Calculated properties

crystal, space group, system, functional, remark, result
GaN(0001) with 0.75 ML NH2 and 0.25 ML NH3 on the top-layer Ga atoms, -, "band of the less bonded N-H stretch of hydrogen-bonded NH2 bonded to Ga (3 modes per cell), 1.0 nm² cell", DFT-PBEsol, the slab has an unscreened polarization field, harmonic wavenumber (intensity-weighted mean) 3384 cm-1
La2Rh7, R-3m, r2SCAN structure, HSE06 + Boltzmann transport with a constant mean free path, not checked against measurements, "transverse orbital magnetoresistance Δρ/ρ (averaged over three axes, with field times mean free path at 100 T nm) 6.0 %; transverse orbital magnetoresistance Δρ/ρ (averaged over three axes, with field times mean free path at 1000 T nm) 87 %; longitudinal orbital magnetoresistance Δρ/ρ (averaged over three axes, with field times mean free path at 100 T nm) 2.7 %; longitudinal orbital magnetoresistance Δρ/ρ (averaged over three axes, with field times mean free path at 1000 T nm) 31 %"
interstitial O in a stack of monoclinic HfO2(010) between Mo(110) electrodes with 5.6 more O per nm², -, "1.5 Å from the electrode's outer plane at interface 2, 9.4×10¹³ per cm²", DFT-PBEsol, one site in one model; not checked against measurements, formation energy at the electrode's Fermi level (against O2 molecules) -3.92 eV
an extra Sr atom in organosilicate glass (SiCOH) with CH2 as a quarter of its bridges, -, "charge +2, Fermi level at mid-gap, mean over cells' lowest sites", r²SCAN+rVV10 on r²SCAN geometries, not checked against measurements; the glass is a bond-switching model, solution energy (against bulk Sr) -1.38 eV; solution energy (against a free Sr atom) -3.35 eV
gas-phase reaction MoCpH(CO)3 → MoCp(CO)3 + H, -, -, PBE0-D3(BJ), not checked against measurements, bond dissociation enthalpy at 298 K 274.9 kJ/mol; reaction entropy at 298 K and 1 bar 112 J/(mol K)
"dissociative electron ionisation of an isolated SbCl2I molecule into SbCl2⁺, atomic iodine and 2 outgoing electrons", -, -, PBE0-D3(BJ)//ωB97X-D3(BJ), not checked against measurements, thermochemical threshold energy at 0 K 10.53 eV
HCl adsorbed on α-cristobalite SiO2(101) with 4.9 NH2 per nm², -, "coverage 0.61 per nm², intact", r²SCAN+rVV10, "not checked against measurements; the surface is metastable, as it has a lower form; at best metastable, as a reacted form is lower in r2SCAN+rVV10", adsorption energy (negative if bound) -0.45 eV
interstitial O in non-crystalline Ga-Zn oxide of metal ratio Ga:Zn = 2:1, -, "at a site where it rests at charge 0 as a peroxide ion, with O bonded to Ga at 1.89 Å, Zn at 2.10 Å, and O bonded to Ga at 1.95 Å, Zn at 2.16 Å, Zn at 2.22 Å", DD-PBE0, "a learned potential made the glass; not checked against measurements, and a related check on crystals missed; a single hole may be bound too weakly; one site in one model; includes a lasting rearrangement of the glass", effective correlation energy U -0.90 eV